Calculated properties

| formula | system | theory | remark | log10 of the uptake rate ratio of Cu(111) to SiO2 at 150 °C | log10 of the uptake rate ratio of Cu(111) to SiO2 at 250 °C |
|---|---|---|---|---|---|
| bare copper(111) versus amorphous SiO2, OH coverage 4.1 nm⁻² | initial uptake of bis(cyclopentadienyl)cobalt after the inhibitor butanethiol (100 Pa; a full layer wherever it stays), precursor pressure of 10 Pa | transition-state theory on optB88-vdW//r2SCAN+rVV10 (no better than guessing on published processes) | r2SCAN+rVV10 missed its lab check on sticking probabilities; first steps on ideal surfaces, not a film's selectivity; one patch of a glass that a learned potential made; the slab has a lower form; this approach missed its lab check on selectivity; uptake on Cu(111) is rough | -27.8 | -23.4 |